DFT results

Crystal & Space group & System & Theory & Remark & Ionization potential [eV] \\
\hline
NbAsO5 (niobium oxide arsenate) & P4/n & (100) facet, 9.9 Å thick film & HSE06 hybrid DFT & - & 8.8 \\
Sr2CuP2O8(001) & C2/m & 18.8 Å thick film & optB88-vdW & not the ground state & 5.3 \\
InAl2N3(010) & Imm2 & 14.6 Å thick film & HSE06 hybrid DFT & - & 6.5 \\
BaV2F6(11-20) & P-31m & 11.0 Å thick film & r2SCAN meta-GGA & not the ground state & 3.3 \\
BeCN2 & - & (100) film, about 9 Å thick (on the ordered crystal's own axes) & sX-LDA & - & 6.9 \\
InSbSe & Pm & 2D sheet, 1-layer slab & rVV10 & doubtful & 5.3 \\
YScTe3(010) & P21/m & 8.4 Å thick film & r2SCAN meta-GGA & - & 5.9 \\
Mg6S5Se(010) & C2/m & 16.6 Å thick film & WC & - & 5.0 \\
BaSn2O3 & C2/c & (110) surface, 10.0 Å film & r2SCAN meta-GGA & - & 4.6 \\
SnGe(0001) & P63/mmc & slab thickness 7.1 Å, H-passivated & r2SCAN meta-GGA & - & 4.7 \\
RbIn4I5(100) & I4/m & 10.9 Å thick film & HSE06 hybrid DFT & - & 5.2 \\
SnGeSeTe(010) & R3m & 8.3 Å thick film & HISS & - & 5.1 \\